Calculated properties

With CHGNet 0.3.0 (machine-learned potential), we obtain for RuCoSnAl [P4mm] (+2% biaxial strain in the (001) plane, other dimensions held) a strain energy E_s of 11.28 meV/atom and a mean biaxial stress (tension positive) of 5.911 GPa. With MACE-MPA-0 (machine-learned potential), we obtain for RuPdSi2 [Pmn21] an incompressibility of 173 GPa. With HSE06, we obtain for rhombohedral CrCuS2 [#160] ((0001) biaxial strain, ε = +1%) a net magnetization of 0.75 μB per atom. With LDA, we obtain for CoN [F-43m] (-2.4% uniaxial strain along [111]) an electronic DOS in a window of about ±0.2 eV centered on the Fermi energy of 0.688 states/eV per atom, a mean carrier speed at the Fermi energy of 5.096 10⁵ m/s, a strain energy E_s of 3.277 meV/atom and a stress along the uniaxial loading direction (positive for tension) of -4.746 GPa. With PBEsol, we obtain for Sr2SeSO2 [Cc] a hole eff. mass (directional harmonic avg.) of 1.351 m_0. With PET-OMAD-S (machine-learned potential), we obtain for trigonal Zn2BeS2Se [#156] an incompressibility of 75 GPa. With LAK, we obtain for trigonal GaInNSb [#156] (-3% biaxial strain in (0001), no Poisson relaxation) an electronic DOS in a window of about ±0.2 eV centered on the Fermi energy of 0.187 states/eV per atom. With PBEsol, we obtain for monoclinic ordered In0.5Ga0.5P [#8] (+1.5% uniaxial deformation along [100], cell otherwise fixed) a calculated energy gap of 0.61 eV. Experiment gives unstrained In0.5Ga0.5P (alloy, F-43m) a band gap of 1.9 eV (298 K, direct, random alloy (disordered Ga/In)). With r2SCAN, we obtain for trigonal ordered W0.5Mo0.5N [#156] ((10-10) biaxial strain, ε = -1.5%) (remark: doubtful: the k-mesh, or the interpolation on it, may be too coarse) a mean carrier speed at the Fermi energy of 3.510 10⁵ m/s. With r2SCAN+rVV10, we obtain for cubic PbGe [#216] ([111] axis strained uniaxially by -1.6%) an electronic DOS in a window of about ±0.2 eV centered on the Fermi energy of 0.137 states/eV per atom, a strain energy E_s of 1.965 meV/atom and a stress along the uniaxial loading direction (positive for tension) of -1.224 GPa. Calculations on tetragonal Zn3S2Te [#119] with Stillinger-Weber (force field) yield an average volume per atom of 22.8 Å^3/atom. Calculations on tetragonal MgSnPbS3 [#107] with PBEsol yield an average volume per atom of 22.9 Å^3/atom.